Calculated properties

second saddle point along the reaction path for Sc–O bond rupture by H3PO4 in water-solvated ScCl2(H2O)-OSc(OH)2(H2O) (cluster model for Sc2O3), 3 further explicit waters, etchant at 1 mol/L, a path on which the metal first binds the new group; at this point: H transfer by B3LYP-D4/C-PCM -> Sc-O distance (bond to the leaving group) 2.310 Å, magnitude of the imaginary frequency 356 cm-1
gas-phase protolysis Sc(acac)3 + HCl → Sc(acac)2Cl + Hacac, Hacac: acetylacetone (enol), acac: acetylacetonate by ωB97X-D3(BJ) -> Sc-O distance (reacting bond in the first reactant) 2.09 Å, Sc-O Mayer bond order (reacting bond in the first reactant) 0.92, Hirshfeld charge on the Sc in the first reactant 0.54 e, H-Cl distance (reacting bond in the second reactant) 1.28 Å, H-Cl Mayer bond order (reacting bond in the second reactant) 0.99